Calculated properties

DFT-r2SCAN predicts that an In atom (bonded to 5 O; 3.14 Å from the defect) at an O vacancy holding one H (charge -1; as H on metal; the missing O was bonded to 1 In, 1 Ga and 1 Zn; nearest metals In at 1.7 Å, Zn at 1.8 Å, Ga at 2.3 Å, In at 3.7 Å and In at 4.2 Å) in underdense amorphous InGaZnO4 of density 4.75 g/cm³ (remark: such values missed their lab check, which had only other elements; a learned potential made the glass; metals trap two of the electrons, and in HSE06 such forms are almost never as stable as charge +1) has a C_Q (e²qQ/h) of ¹¹⁵In of 141 MHz and a quadrupolar asymmetry of 0.75.